hydroxylated m-HfO$_2$($\bar{1}$11) with terminal and bridging OH coverages of 2.3 and 2.3 nm⁻², surface Hf atom (bonded to 6 O, and to O of the adsorbate; 1.9 Å below the adsorbate-free surface's top heavy atom) beside the adsorbed product of the step O-Hf(C5H5)(NMe2)2* + O3 → O-Hf(C5H5)(NMe2)(NMeCH2-OOOH)* (earlier: HfCp(NMe2)3 binds at O-H and loses NMe2 as HNMe2), coverage = 0.76/nm2
functional: HSE06 ΔSCF on r2SCAN+rVV10 geometries
remark: its lab check passed, but had no case like this; its calibration, in a metal, may not carry over; the product may have lower forms; less sure for a transition metal in a compound
Hf 4f7/2 XPS binding energy referred to the vacuum level of the surface before adsorption and calibrated to a single measured peak: 21.41 eV